{"formula": "alpha-Bi(SeO₃)Cl", "xc": "r²SCAN", "computed band gap [eV]": 3.97}
{"formula": "Ca₅PdO₆", "sg": "C2/m", "xc": "HSE", "computed band gap [eV]": 3.06}